First-principles data

Q: What does DFT (r2SCAN) give for Na3LiH4Te4 in P1 (remark: doubtful)?
A: The εs is 5.2.

Q: What does MACE-MPA-0 (machine-learned potential) give for AlB6N4P3 in R3m (+3% biaxial strain in the (0001) plane)?
A: The volume per atom is 9.3 A^3/atom.

Task: estimate the SevenNet-0 (machine-learned potential) result for Al2ZnGeO6 in R3 (remark: without LO-TO splitting).
Answer: top zone-centre optical mode 697 1/cm

Q: What does hybrid DFT (HSE06) give for SrMgZn in P4/nmm?
A: The volume per atom is 29.0 A^3/atom.

Task: estimate the hybrid DFT (HSE06) result for Zn3S2Te in I-4m2 (ε_biax = +1.2% in the (001) plane).
Answer: length of lattice vector a 4.066 Å, unit-cell edge length c 16.64 Å, ρ 4.682 g/cm^3, mean nearest-neighbor separation 2.429 Å, shortest Te–neighbor distance in the first coordination shell 2.607 Å and largest Te–ligand distance in the first coordination shell 2.607 Å

Task: estimate the HSEsol result for Hg3PbS3Te in Pmn21.
Answer: computed electronic band gap 1.27 eV

Q: What does SevenNet-l3i5 (machine-learned potential) give for gamma′-Ni3Al in Pm-3m (ε_biax = +2.4% in the (110) plane)?
A: The lowest zone-centre optic mode frequency (negative when imaginary) is 173.4 1/cm.

Q: What does DFT (PBEsol) give for B2S3 in Cmc21 (remark: without LO-TO splitting)?
A: The top zone-centre optical mode is 717 1/cm.